Simulation summary

When gaseous Pt(OAc) (name: (acetato)platinum) is calculated with binary-encounter-Bethe (BEB) theory on G0W0 levels//ωB97X-D3(BJ) (remark: not checked against measurements), the maximum total electron-impact ionization cross section is 16.1 Å² and the E(σ_max) for electron-impact ionization is 78 eV.
We ran HSE06 on r2SCAN geometries on an O atom (bonded to 1 In and 3 Zn; 3.75 Å from the defect) at an O vacancy with one H 4.0 Å away (charge -1; as H on metal; the missing O was bonded to 4 Zn; the metals nearest to the vacant site are In at 1.9 Å, Zn at 2.0 Å, Zn at 2.0 Å, Zn at 2.0 Å and In at 3.2 Å) in amorphous In-Zn oxide (In:Zn = 1:5) (remark: such values missed their lab check; a learned potential made the glass; it may ionize in a larger cell; metals trap two of the electrons, and in HSE06 such forms are almost never as stable as charge +1) and found that its electric quadrupole coupling constant C_Q of the O-17 nucleus is 3.01 MHz.
We ran r2SCAN-D4//ωB97X-D3(BJ) on the reactant complex of the gas-phase protolysis MoH2(EtCp)2 + HI → MoH2(EtCp)I + EtCpH (singlet; EtCpH: 1-ethylcyclopentadiene) (remark: not checked against measurements) and found that its ΔH_298 with respect to the isolated reactants is -39.0 kJ/mol.
We ran r2SCAN+rVV10 on a bilayer of HfSSe (S-Hf-Se from the bottom) sliding from AbC AbC to AbC BcA stacking (stacking notation starts at the bottom, capitals mark anions) and found that its unit-cell parameter frozen at the single-layer value is 3.687 Å.
We ran r2SCAN + T-matrix and Boltzmann transport on a Si atom occupying a N lattice site in wurtzite AlN [P6_3mc] (charge state +1, 2 unpaired electrons, free-carrier scattering neglected, defect concentration 1 × 10²⁰ cm⁻³) (remark: this method missed its lab check on dopants that give free carriers; leaves out scattering by the defect's spin or reorientation) and found that its mean phonon-defect scattering rate at 2 THz (mass perturbation only) is 0.031 ns⁻¹, its mean phonon-defect scattering rate at 3 THz (mass perturbation only) is 0.17 ns⁻¹, its mean phonon-defect scattering rate at 4 THz (mass perturbation only) is 0.58 ns⁻¹, its mean phonon-defect scattering rate at 6 THz (mass perturbation only) is 4.3 ns⁻¹, its mean phonon-defect scattering rate at 8 THz (mass perturbation only) is 15 ns⁻¹ and its mean phonon-defect scattering rate at 12 THz (mass perturbation only) is 8.7 ns⁻¹.
When the C–vacancy complex (C_Ge–Va_Ge) in alpha-Ge (at the measured lattice, charge -2, spin 1, about Cs symmetry, nucleus: Ge with 4 Ge at 2.46 to 2.49 Å, 7.11 Å from the atom with the most spin, mean of 2 alike) is calculated with r2SCAN on HSE06 geometries, the Voronoi spin population of the atom is 0.038 electrons.
When an interstitial Pt atom in 2H-WSe2 [P6_3/mmc] (dopant-favourable growth limit, μ_Pt − μ_Pt(elemental) = -0.19 eV) is calculated with r2SCAN+rVV10 with HSE06 band edges (remark: a lower state may be missing; not checked against measurements), the ΔEf(q = -1) with the Fermi energy at the VBM is 4.57 eV.
When the reaction CH3CH2I* → CH3CHI* + H* on Mo(110) precovered with 1.7 C6H6 per nm² (1.75 nm² cell) is calculated with optB88-vdW//rev-vdW-DF2 (remark: the same calculation in rev-vdW-DF2 missed its lab check on clean surfaces' barriers; any barrier to entering the layer is left out; only an estimate, as no saddle converged; a reactant or product has no intact minimum; further bonds break past the saddle), the ETS relative to the gas-phase reactant is -1.08 eV.
We ran DD-PBE0 on HSE06 geometries on C on the Si site neighboring a vanadium atom occupying a Si lattice site in 4H-SiC (4H polytype, charge 0, spin 1/2, on the quasi-cubic site of Si and the quasi-cubic site of Si, about C1 symmetry, nucleus: Si with 4 C at 1.86 to 1.89 Å, 3.13 Å from the atom with the most spin) (remark: rough, as it's sensitive to the k-mesh; the isotropic part lacks core polarization) and found that its Si-29 contact hyperfine constant is -22.5 MHz and its A_dip(²⁹Si) (A∥ = A_iso + 2A_dip) is -1.07 MHz.
When a Sn atom occupying a Zn lattice site in zinc-blende ZnSe (spin magnetic moments of 1 and 0 μB in charge states +1 and 0, respectively) is calculated with DD-r2SCAN (remark: such values missed their lab check), the vertical emission energy for recombination of a conduction band electron with the defect in charge state +1 is 0.70 eV, the vertical optical ionization energy, electron to the conduction band, initial charge state 0 is 1.57 eV, the vertical photoluminescence energy for hole capture at charge 0 is 1.24 eV and the vertical photoionisation energy for hole release from charge state +1 is 2.11 eV.
We ran DD-r2SCAN on the Al–Au complex (Al_Si–Au_Si) in c-Si (ground-state configuration in each charge state) and found that its lowest principal elastic dipole moment at charge -1 and EF = Ev (positive sign: defect expands the lattice) is -4.8 eV, its intermediate principal component of the defect elastic dipole in charge state -1, Fermi energy at the valence-band maximum, positive for a defect that expands the host is 4.6 eV and its highest principal component of the elastic dipole tensor, P_max (charge state -1, Fermi level at the valence band maximum, positive for expansion of the host) is 12.9 eV.
We ran a mean-field microkinetic model on optB88-vdW//rev-vdW-DF2 (worse than guessing on published processes) on thermal ALD of RuSi on Ru/Si-terminated CsCl-type RuSi(110) from Ru3(CO)12, then SiHCl3, then H2 (doses: 10 Pa for 2 s then 100 Pa for 10 s then 100 Pa for 10 s, with 5 s purges) (remark: this model missed its lab check; growth from the precursor alone may be false; the model has no sink for the precursor's carbon, so any that stays limits growth; unlimited, CVD-like growth from an endless supply of gas, off the film's composition, with solid SiO2 favoured) and found that its net growth per cycle (GPC) of Ru at 100 °C is 1.4 atoms/nm² and its net growth per cycle (GPC) of Si at 100 °C is 0.072 atoms/nm².
When the band of the antisymmetric C-H stretch of CH2 bonded to C and Si (mixed with the antisymmetric C-H stretch of CH2 bonded to two C; one mode per cell) at the reacting site after the step O-H* + Si(nPr)Cl3 → O-Si(nPr)Cl2* + HCl on hydroxylated m-HfO2(-111) with 2.3 terminal and 2.3 bridging OH groups per nm² (1.3 nm² surface cell) is calculated with PBEsol (remark: not checked against measurements; the product may have lower forms), the surface-normal component of the infrared intensity per cell is 0.4 km/mol.
When an F atom (bonded to 3 Ta of the surface; one of 2 alike) of reacted MoF6 (split into F4Mo (on Ta) and 2 × F (on Ta)) on clean Ta(110) surface (at a coverage of 0.81/nm²) is calculated with r2SCAN ΔSCF on r2SCAN+rVV10 geometries (remark: its lab check passed, but had no case like this; other products may be lower), the F 1s BE (vs. EF, one-point calibration to experiment) is 685.29 eV.
We ran r2SCAN on an O atom (bonded to 1 Ti at 1.91 Å and 2 Zr at 2.01 to 2.13 Å; 2.5 Å from the defect's centre; 1.9 Å into the orthorhombic Hf0.5Zr0.5O2 from the electrode's outer plane that the polarization points away from) at interstitial O (1.5 Å into the orthorhombic Hf0.5Zr0.5O2 from the electrode's outer plane that the polarization points away from) in a stack of TiN(111)/orthorhombic Hf0.5Zr0.5O2/TiN(111) stack with 5.6 additional O atoms per nm² (remark: one small model of the interface; the oxide has a head-to-head domain wall; includes a wider rearrangement of the stack; atoms move off their sites) and found that its ground-state QTAIM charge of O is -1.27 e and its number of electrons gained by the core-ionized atom in bands within ~1 eV of EF is -0.01.
When oxygen vacancy near the SiO2/Si(001) interface (at a depth of 1.1 Å in amorphous SiO2 from interface 1) is calculated with r2SCAN (remark: one site in one model; a metastable level in HSE06; the same calculation in HSE06 missed its lab check), the Fermi energy relative to the Si VBM at which charge states +2 and +1 are equally stable is 0.27 eV.